Simulation summary

Formula & System & Theory & Remark & Result \\
\hline
amorphous InGaO_x (In/Ga = 1/1) & O atom (bonded to 1 In and 2 Ga; 2.62 Å from the defect) at interstitial H (charge +1; as a hydroxyl; nearest metals Ga at 2.4 Å, Ga at 2.5 Å, Ga at 2.5 Å, Ga at 2.6 Å and In at 3.2 Å) & HSE06 on r2SCAN geometries & such values missed their lab check; a learned potential made the glass & ¹⁷O QCC (C_Q) 5.00 MHz \\
clean (001) face of HfO2 in the monoclinic phase & C atom (in C4F4; bonded to F and C, and to O of the surface) of reacted hexafluorobutadiene (split into C4F4 (on Hf and O) and 2 × F (on Hf)), adsorption density 0.95 nm⁻² & r2SCAN ΔSCF on r2SCAN+rVV10 geometries & its lab check passed, but had no case like this; the surface is metastable, as it has a lower form; other products may be lower; less sure, as electrons probably drifted into a level that the hole pulls down & C 1s binding energy (referenced to the vacuum level of the adsorbate-free surface, calibrated to one measured line) 295.71 eV \\
reaction SiH(SiH3)2-SiH3 + F⁻ (Si-Si cleavage, aqueous, Si cluster model) & extra explicit waters: 3, etchant: 1 M, mechanism: associative & ωB97M-V/SMD//B3LYP-D4 & this method missed its lab check & Gibbs free energy of the reactant complex relative to the separated reactants at 25 °C 28.9 kJ/mol; free-energy difference at 25 °C (first intermediate, an adduct, minus separated reactants) 57.6 kJ/mol; relative free energy of the bond-cleaved second intermediate bearing a new group on its center (25 °C, sum of isolated reactants set to zero) 105.3 kJ/mol; relative Gibbs energy of TS3 at 25 °C (Si-O bond formation and H transfer, separated reactants = 0) 109.8 kJ/mol; Gibbs free energy of the product complex relative to the separated reactants at 25 °C -15.6 kJ/mol \\
amorphous indium gallium zinc oxide with an atomic ratio of In:Ga:Zn = 3:1:2 & O atom (neighbours Ga at 1.87 Å (which has 4 O), In at 2.10 Å (5 O), In at 2.21 Å (6 O); 2.52 Å from the defect) at an O vacancy with one H 2.8 Å away (charge -1; as H on metal; the missing O was bonded to 2 In, 1 Ga and 1 Zn; the metals nearest to the vacant site are In at 1.5 Å, In at 2.1 Å, Zn at 2.2 Å, Ga at 2.2 Å and Ga at 3.4 Å) & HSE06 on r2SCAN geometries & such values missed their lab check; a learned potential made the glass; metals trap two of the electrons, and in HSE06 such forms are almost never as stable as charge +1 & ¹⁷O QCC (C_Q) 5.06 MHz; quadrupole asymmetry parameter η 0.46 \\
Si diffusion along the Σ5 (210)[001] symmetric tilt grain boundary in bcc W & - & PBEsol & the same calculation in r2SCAN missed its lab check; may depend on the cell's width & energy of the segregated solute minus that at its most stable site in bulk W -2.06 eV \\
clean low-quartz SiO2(0001) terminated by siloxane bridges & band of the antisymmetric Hf-N stretch of N bonded to two C and Hf (mixed with the rock of CH3 bonded to C; 2 modes per cell) at the reacting site after the step Hf(NEtMe)4 → Hf(NEtMe)3* + NEtMe*, cell covering 1.4 square nanometres & r2SCAN+rVV10 & not checked against measurements; the product may have lower forms & IR intensity per cell from the dynamic dipole normal to the surface 12 km/mol \\
bare RuAl(110) & C atom (bonded to H and 2 C, and to Ru of the surface; one of 3 alike) of intact adsorbed CoCp2, coverage 1.00 per nm² & r2SCAN+rVV10 & partly dissociated, with a bond stretched by over 18%; may be in another magnetic state; at best metastable, as a reacted form is lower & bond length d(C-H) 1.09 Å; smallest bonded C–C distance 1.46 Å; maximum C–C bond length 1.47 Å; adsorbate–surface C–Ru bond length 2.18 Å; vertical offset Δz from the highest non-H atom of the pre-adsorption surface 2.3 Å \\
adsorbed SiH2I2 on tetragonal MoSi2(112) (Si termination, 14.5 F/nm² preadsorbed) & 1.24 nm² of surface per periodic cell & r2SCAN+rVV10//rev-vdW-DF2 & the same calculation in rev-vdW-DF2 missed its lab check on clean surfaces; the surface itself rearranges; an adsorbed state may be short-lived; the layer has a lower arrangement that the search missed; may include a further rebuilding of the surface & Ead (negative = bound) -0.44 eV; change in adsorption energy relative to the clean surface (positive = weaker binding) 0.21 eV \\